Na3GdAt6 (C2)
functional: r²SCAN+rVV10
net magnetic moment: 0.70 μB/atom

CuTcO4Br (P-1)
functional: DFT-r2SCAN
net magnetic moment: 0.00 μB/atom

francium ytterbium telluride FrYbTe2 (R-3m)
functional: r²SCAN+rVV10
net magnetic moment: 0.00 μB/atom

MgCoNiIn intermetallic (F-43m)
functional: DFT-r2SCAN
net magnetic moment: 0.00 μB/atom